compound & symmetry & functional & average volume per atom [A^3/atom] \\
\hline
Nb2MoRu4Ag & P4/mmm & MS-PBEl & 15.2 \\
LaAuO$_2$ & P6$_3$/mmc, No. 194 & r2SCAN & 19.4 \\